Computed values

crystal & case & method & remark & core-level C 1s binding-energy shift (relative to C bonded to 2 H and 2 C in gaseous hexyne) [eV] \\
\hline
dried a-SiO2 slab with a free OH coverage of 1.4 nm⁻² and strained Si exposed at the surface & C atom (in C6H10; bonded to 2 H and 2 C; one of 2 alike) of reacted 3-hexyne (inserted into a surface Si-O bond), surface coverage 0.69 nm⁻² & PBEsol ΔSCF on r2SCAN+rVV10 geometries & not checked against measurements; one small patch, and a learned potential made the glass; the surface is metastable, as it has a lower form; other products may be lower & -0.68 \\